linear response in r2SCAN run on Ti2InN MAX phase, spin-orbit: if heavy finished: electron-phonon coupling strength from r²SCAN with any correction for spin-orbit interaction = 0.44